Computed values

According to hybrid DFT (HSE06), SnZnSe2 (Pmmn) has a reflectance at 589 nm of 40.60 %, a refractive index at 589 nm of 4.320, a refractive index at 193 nm of 1.880 and an extinction coefficient at 193 nm of 1.859.
According to HSE06+BSE, alpha-AgGaO2 (R-3m) has a reflectance at 589 nm of 18.52 % and a refractive index at 589 nm of 2.511.
At the DFT-PBEsol level, Ba2AuTlO4 (P4/mmm) (in the Ba2AuInO4 lattice) shows a reflectance at 589 nm of 19.09 %, a refractive index at 589 nm of 2.547, an extinction coefficient at 589 nm of 0.100, a refractive index at 193 nm of 1.863 and an extinction coefficient at 193 nm of 1.090.
According to SOGGA11-X, Be4TeO3 (Amm2) has a reflectance at 589 nm of 13.79 %, a refractive index at 589 nm of 2.181, an extinction coefficient at 589 nm of 0.000, a refractive index at 193 nm of 2.670 and an extinction coefficient at 193 nm of 0.233.
At the hybrid DFT (HSE06) level, Mg5ZnO6 (P-6m2) shows a reflectance at 589 nm of 6.048 %, a refractive index at 589 nm of 1.652, an extinction coefficient at 589 nm of 0.000, a refractive index at 193 nm of 1.844 and an extinction coefficient at 193 nm of 0.202.
At the vdW-DF2 level, Na2PbOTe (P4/mmm) (on the lattice of Na2CdOTe) shows a reflectance at 589 nm of 40.47 %, a refractive index at 589 nm of 3.932, an extinction coefficient at 589 nm of 1.448 and a refractive index at 193 nm of 1.426.
According to DFT-PBEsol, ordered Mg0.25Cd0.75O (I4/mmm) has a reflectance at 589 nm of 20.82 %, a refractive index at 589 nm of 2.600, an extinction coefficient at 589 nm of 0.419, a refractive index at 193 nm of 2.025 and an extinction coefficient at 193 nm of 0.847.
At the r²SCAN+D3(BJ) level, SnSe2 (P6_3/mmc) shows a reflectance at 589 nm of 35.60 %, a refractive index at 589 nm of 2.737, a refractive index at 193 nm of 1.161 and an extinction coefficient at 193 nm of 2.819. In experiments on SnSe2 (P-3m1), the refractive index is 2.88 (at 589 nm, least principal value).
At the optPBE-vdW level, SnCdSe2 (Pmmn) (on the lattice of SnZnSe2) shows a reflectance at 589 nm of 50.20 %, a refractive index at 589 nm of 4.365, a refractive index at 193 nm of 1.262 and an extinction coefficient at 193 nm of 1.838.
At the DFT (r2SCAN) level, VPt2Al (Fm-3m) (remark: doubtful: two programs disagree under PBEsol) shows a reflectance at 589 nm of 49.34 %, an extinction coefficient at 589 nm of 2.481 and a refractive index at 193 nm of 1.476.
At the G0W0+BSE level, Mg2AlNbO6 (Fm-3m) shows a reflectance at 589 nm of 12.87 % and a refractive index at 589 nm of 2.119.
According to OFR2, IrAl (P4/mmm) has a reflectance at 589 nm of 45.68 %, a refractive index at 589 nm of 2.890, an extinction coefficient at 589 nm of 2.479, a refractive index at 193 nm of 2.598 and an extinction coefficient at 193 nm of 1.347.
According to DFT-PBEsol, NaAuF2 (P6_3/mmc) (in the NaAgF2 lattice) has a reflectance at 589 nm of 15.63 %, a refractive index at 589 nm of 2.231, an extinction coefficient at 589 nm of 0.371, a refractive index at 193 nm of 1.642 and an extinction coefficient at 193 nm of 0.789.
At the DFT (r2SCAN) level, NaCO3 (R-3c) shows a reflectance at 589 nm of 24.32 %, a refractive index at 589 nm of 1.714, an extinction coefficient at 589 nm of 1.301, a refractive index at 193 nm of 1.399 and an extinction coefficient at 193 nm of 0.000. Experiment gives NaCO3 (phase not stated) a refractive index of 1.458 (single crystal, middle principal value, immersion).
According to DFT (r2SCAN), NaCuAl2O4 (R-3m) ((1,1) superlattice) has a reflectance at 589 nm of 10.48 %, a refractive index at 589 nm of 1.958, an extinction coefficient at 589 nm of 0.006, a refractive index at 193 nm of 1.781, an extinction coefficient at 193 nm of 0.382 and an onset of strong absorption (10 per μm) of 3.463 eV.